DFT results

orthorhombic Co5B2Si [No. 69] was studied in DFT (PBEsol), where its density of electronic states g(E) within roughly 0.4 eV on either side of the Fermi level equals 0.985 states/eV per atom, its electron spin polarization in an energy window around EF equals -23.99 % and its largest on-site spin moment equals 0.602 Bohr magnetons.
Within r2SCAN-L, tetragonal Ag2CuInS4 [No. 82] is found to have a density of electronic states g(E) within roughly 0.4 eV on either side of the Fermi level of 0.660 states/eV per atom.
Within DFT-LDA, MnWN2 [P63/mmc] is found to have a density of electronic states g(E) within roughly 0.4 eV on either side of the Fermi level of 0.459 states/eV per atom, an electron spin polarization in an energy window around EF of -1.93 % and a largest on-site spin moment of 2.224 Bohr magnetons.
Within DFT (PBEsol), tetragonal YRu4Sn6 [No. 121] is found to have a density of electronic states g(E) within roughly 0.4 eV on either side of the Fermi level of 0.591 states/eV per atom.
A neutral La vacancy in LaAl2Si2 [P-3m1] (45-atom cell) was studied in MS-B86bl, where its density of electronic states g(E) within roughly 0.4 eV on either side of the Fermi level equals 0.285 states/eV per atom.
Within MS-PBEl, B2 RuAl [No. 221] is found to have a density of electronic states g(E) within roughly 0.4 eV on either side of the Fermi level of 0.753 states/eV per atom.
Within WC, chromium incorporated on the tin sublattice in A15 V3Sn (1 in 8) is found to have a density of electronic states g(E) within roughly 0.4 eV on either side of the Fermi level of 1.288 states/eV per atom.
Within HSE06 hybrid DFT, a neutral scandium antisite on the silver site (next to 5 Ag, 3 Sc and 2 Y) in orthorhombic YScAg4 [No. 65] (36-atom cell) is found to have a density of electronic states g(E) within roughly 0.4 eV on either side of the Fermi level of 0.369 states/eV per atom.
Within r2SCAN+SOC, Nb substituting for Ti in TiAl3 [C2/m] (1 in 9) is found to have a density of electronic states g(E) within roughly 0.4 eV on either side of the Fermi level of 0.499 states/eV per atom.
A neutral missing aluminum atom in tetragonal Ti2MnPt2PdAl2 [No. 115] (32-atom cell) was studied in r2SCAN meta-GGA, where its density of electronic states g(E) within roughly 0.4 eV on either side of the Fermi level equals 0.486 states/eV per atom.
Potassium incorporated on the strontium sublattice in rhombohedral BaSrPtZn [No. 160] (1 in 7) was studied in HSE06 hybrid DFT, where its density of electronic states g(E) within roughly 0.4 eV on either side of the Fermi level equals 0.557 states/eV per atom.
Within DFT (PBEsol), a neutral tellurium antisite on the nickel site in rhombohedral NiTeO2 [No. 166] (32-atom cell) is found to have a density of electronic states g(E) within roughly 0.4 eV on either side of the Fermi level of 0.308 states/eV per atom, an electron spin polarization in an energy window around EF of 14.05 % and a largest on-site spin moment of 1.446 Bohr magnetons.
Platinum incorporated on the copper sublattice (next to 7 Cu, 4 Ga and 1 Ge) in orthorhombic Cu4GaGe [No. 74] (12.5% Pt) was studied in BEEF-vdW, where its density of electronic states g(E) within roughly 0.4 eV on either side of the Fermi level equals 0.274 states/eV per atom.
Within DFT (PBEsol), a neutral missing gallium atom in monoclinic Ir2Ga [No. 10] (24-atom cell) is found to have a density of electronic states g(E) within roughly 0.4 eV on either side of the Fermi level of 0.724 states/eV per atom.
orthorhombic Fe5Co6Ga [No. 71] was studied in r2SCAN+rVV10, where its density of electronic states g(E) within roughly 0.4 eV on either side of the Fermi level equals 0.271 states/eV per atom, its electron spin polarization in an energy window around EF equals 4.53 % and its largest on-site spin moment equals 3.101 Bohr magnetons.
A neutral missing aluminum atom (11-fold site) in hexagonal CaPd4Al6 [No. 187] (33-atom cell) was studied in BEEF-vdW, where its density of electronic states g(E) within roughly 0.4 eV on either side of the Fermi level equals 0.381 states/eV per atom.